{"formula": "ScInS2", "sg": "P63/mmc", "xc": "rMS-RPBEl", "electron band mass [m_e]": 0.42}
{"formula": "Bi4Sb2SeTe8", "sg": "Cm", "xc": "LDA", "electron band mass [m_e]": 0.11}
{"formula": "Cs4Pb3GeSb4", "sg": "Cm", "xc": "PBEsol", "remark": "doubtful: the gap is so narrow that the bands may be inverted", "electron band mass [m_e]": 0.30}
{"formula": "AgCuAl2Se4", "sg": "I-42m", "xc": "MS0", "electron band mass [m_e]": 0.15}
{"formula": "CdCl2-type nickel dioxide", "case": "2D slab, 3-layer-thick film", "xc": "LAK", "electron band mass [m_e]": 0.83}
{"formula": "CsBr2F", "sg": "P4/mmm", "xc": "LDA", "electron band mass [m_e]": 0.38}
{"formula": "Ag2Ga2S3O", "sg": "C2", "xc": "r²SCAN", "electron band mass [m_e]": 0.18}
{"formula": "Mg2Cd2HgS5", "sg": "Cm", "xc": "PBEsol", "electron band mass [m_e]": 0.17}
{"formula": "Rb2MgCrH6", "sg": "P-3m1", "xc": "r²SCAN", "electron band mass [m_e]": 1.41}
{"formula": "CuAlTe2 (copper aluminum ditelluride)", "sg": "Pm", "xc": "r²SCAN+D3(BJ)+SOC", "electron band mass [m_e]": 0.50}
{"formula": "CdSnZn2Te4", "sg": "I-4", "xc": "HSE06", "electron band mass [m_e]": 0.23}
{"formula": "Sc4TaNb3O16", "sg": "C2", "xc": "r²SCAN", "electron band mass [m_e]": 2.61}